DFT results

[SevenNet-0 (machine-learned potential)] ordered Ge0.5Si2.5N4 in #82, neutral germanium-on-silicon antisite (Ge_Si) (site 1 of 2), pure-element reservoirs, 28-atom supercell: formation enthalpy = 2.20 eV
[optB88-vdW] Pt2S2SeTe in #6, substitutional iodine on the tellurium site (I_Te), 1 of 4 replaced (remark: doubtful: it includes the strain energy of another functional's geometry): substitution energy E_sub = 0.16 eV